compound, space group, functional, remark, ΔE_mix vs. P4/mmm ScCo2NiC and P4/mmm LaCo2NiC [meV atom⁻¹]
LaScCo4Ni2C2, I4/mmm, MS-PBEl, doubtful: the cell and its end members may not have kept one structure, 22.50